[PET-OMAD-S (machine-learned potential)] CuNb2S5O (space group P1), +3% uniaxial strain along [010] (remark: without LO-TO splitting): top zone-centre optical mode = 639 cm^-1
[r2SCAN] GdSiO (space group C2/m), -1% strain applied along the [11-20] axis: net magnetization = 0.00 μB per atom
[LAK] manganese(II) hexafluorotitanate (space group Fm-3m), +2% strain applied along the [111] axis: largest single-site spin moment (m_max) = 4.615 μ_B
[HSE12s+SOC] TaIr (space group Pnma): calculated band gap = 0.00 eV
[optB88-vdW] Li2Ge4Sb5As (space group Cm): DOS within ~0.4 eV of E_F = 0.160 states/eV per atom
[SevenNet-0 (machine-learned potential)] La3AsS2 (space group Immm): arithmetic mean of the Voigt and Reuss shear moduli = 27.95 GPa, Young's modulus (Voigt–Reuss–Hill average) = 74.73 GPa, polycrystalline Poisson's ratio ν (Hill average) = 0.337, speed of sound (longitudinal, polycrystalline) = 4.437 km s⁻¹, aggregate shear-wave velocity V_S = 2.201 km s⁻¹, Debye temperature Θ_D from the average sound velocity = 246.2 K
[r2SCAN-L] Au2GaSb (space group R3m): ΔE_f = -0.05 eV per atom
[PBEsol] Zr3SnO8 (space group P-43m): lowest zone-center optical phonon frequency (negative if imaginary) = 118.7 cm^-1, orientation-averaged phonon thermal conductivity at 300 K = 4.608 W/mK, directionally averaged lattice thermal conductivity at 300 K without isotope scattering = 4.632 W/mK
[PBEsol] MgHfIrIn (space group F-43m): DOS within ~0.2 eV of E_F = 0.431 states/eV per atom, average electron speed at the Fermi level = 3.957 10⁵ m/s, arithmetic mean of the Voigt and Reuss shear moduli = 34.01 GPa, Young's modulus (Voigt–Reuss–Hill average) = 94.14 GPa, elastic stiffness coefficient c11 = 151.7 GPa, elastic stiffness coefficient c12 = 126.8 GPa
[LDA] YCoP2 (space group I-4m2): DOS within ~0.2 eV of E_F = 0.681 states/eV per atom, average electron speed at the Fermi level = 3.359 10⁵ m/s
[r2SCAN] In3Ga2AlAs6 (space group P-4m2): ΔE_f = -0.43 eV per atom
[r2SCAN] Pb8SSe6Te (space group Cmmm) (remark: without LO-TO splitting): top zone-centre optical mode = 172 cm^-1
[r2SCAN] KLi2BP2 (space group I4/mmm): mean atomic volume = 20.4 Å³/atom
[rev-vdW-DF2] CdCoS2 (space group P-4m2) (remark: not the ground state; doubtful: it relaxed to a cell whose proportions differ from the given one's by over 8%): mean atomic volume = 20.3 Å³/atom
[DD-RSH-CAM] CdHgZn2Te4 (space group Cm): calculated band gap = 1.48 eV
[LDA] MnAs2 (space group Pnnm): DOS within ~0.2 eV of E_F = 0.424 states/eV per atom, near-E_F spin polarization = -86.52 %, largest single-site spin moment (m_max) = 1.004 μ_B
[HISS] LuGaO3 (space group R-3c): calculated band gap = 6.89 eV
[M11] HgPbSe2 (space group P-4m2), +3% equibiaxial strain in (110), other strain components zero: calculated band gap = 4.64 eV
[LC-ωPBE] Sc2O2Se (space group P-3m1): calculated E_g (direct) = 7.627 eV
[r2SCAN] Cs2TiCl4Br2 (space group C2/m): ΔE_f = -2.05 eV per atom
[r2SCAN+rVV10] Ge2S3Te (space group P3m1): ΔE_f = -0.21 eV per atom
[HSE06] HgZnTe2 (space group I-42d), at 4.5 GPa: lowest zone-center optical phonon frequency (negative if imaginary) = 22.46 cm^-1
[PET-OMat-S (machine-learned potential)] Ta2AlC (space group R3m): bulk modulus K = 188 GPa; vs experimental value: Ta2AlC (MAX phase, P63/mmc): bulk modulus = 251 GPa
[LDA] Hg5S3Te2 (space group I-4m2): mean atomic volume = 28.2 Å³/atom